At the LDA level, a neutral platinum-on-titanium antisite defect in Ti₂PtAu [P4/mmm] (32-atom cell) shows a density of states within about 0.4 eV of the Fermi level of 1.072 states/eV per atom.

At the PBE level, barium-site yttrium in BaCaSi₄ [P2/m] (1 in 4) shows a density of states within about 0.4 eV of the Fermi level of 0.273 states/eV per atom.

According to LDA, a neutral vacancy on the titanium sublattice in TiCrC₂ [R-3m] (28-atom cell) has a density of states within about 0.4 eV of the Fermi level of 0.518 states/eV per atom.

At the SCAN level, TaNbC₂ [P4/mmm] shows a density of states within about 0.4 eV of the Fermi level of 0.325 states/eV per atom.